According to DFT-r2SCAN, Sc4BiSbSe2 in P2/m has a 3d-projected electron count per Sc site in the occupied bands of 1.9, a band center ε_3d − E_F of occupied Sc states of -2.83 eV, a 6s-projected electron count per Bi site in the occupied bands of 1.7, a band center ε_6s − E_F of occupied Bi states of -11.52 eV, a 6p-projected electron count per Bi site in the occupied bands of 4.0 and a band center ε_6p − E_F of occupied Bi states of -2.83 eV.

According to DFT-r2SCAN, CsRbBeF4 in P2_1/m, #11 has a C11 of 39.2 GPa, a C12 of 11.9 GPa, a C13 of 16.8 GPa, a C22 of 40.2 GPa, a C23 of 16.7 GPa and a C33 of 46.9 GPa.

At the DFT-r2SCAN level, Sc12Cu6Sn in Im-3, #204 shows a real permittivity ε′ at 633 nm of -5.0 and an imaginary relative permittivity (2nk) at 633 nm of 21.

At the DFT-r2SCAN level, CaMgZn in Pnma shows a C11 of 59.6 GPa, a C12 of 32.0 GPa, a C13 of 22.2 GPa, a C22 of 50.5 GPa, a C23 of 35.3 GPa and a C33 of 54.6 GPa.

According to DFT-r2SCAN, Sc8SnS4 in I4/m has a N(E_F) with SOC of 0.42 per eV per atom.

At the r2SCAN+rVV10 level, rock-salt GdSb shows a modulus of elasticity in shear of 39.4 GPa, an E of 98.0 GPa, a ν of 0.24, a crystallographic density D_x of 7.64 g cm⁻³, a B of 63.3 GPa and a universal elastic anisotropy index of 1.4.

According to r2SCAN shifted to the HSE06 gap, Rb3Sr2RhO6 in C2/m, #12 has a computed absorption onset energy minus bandgap of 0.06 eV, an absorption threshold for vertical transitions at α = 10 μm⁻¹ of 1.72 eV, a linear absorption coefficient (direct transitions, 589 nm) of 0.00 per μm and a η_max of an ideal 0.5 μm thick solar cell (direct transitions only) of 16.8 %.

As measured, Na2C2 (I41/acd) has a density of 1.575 g/cm³ (288 K). At the DFT-r2SCAN level, Na2C2 in I4_1/acd, #142 shows an E_above_hull of 115 meV/atom, a cohesive energy of the solid of 4.23 eV atom⁻¹ and a crystallographic density D_x of 1.64 g cm⁻³.

At the r2SCAN+rVV10 level, ordered Cs1.5Li0.5CeSe3 in C2/m, #12 shows a V_zz at the Li nucleus of 0.031 ×10²¹ V/m², an asymmetry parameter of the electric field gradient at Li of 0.54, a magnitude of the Li quadrupole coupling constant of 0.030 MHz, a highest nuclear quadrupole resonance frequency of lithium of 0.016 MHz, a V_zz at the Ce nucleus of 5.12 ×10²¹ V/m² and an asymmetry parameter of the electric field gradient at Ce of 0.07.

At the DFT-r2SCAN level, Zr2Ru5B2Sb in P4/mbm, #127 shows a reflectance at a wavelength of 450 nm of 51 %, a reflectance at a wavelength of 550 nm of 52 %, a reflectance at a wavelength of 633 nm of 50 % and a reflectance at a wavelength of 650 nm of 51 %.

At the DFT-HSE06 level, CsInGe in P4/nmm, #129 shows a computed band-gap energy of 0.00 eV.

At the DFT-r2SCAN level, YCuGa2 in Cmcm, #63 shows an enthalpy of formation of -0.60 eV atom⁻¹.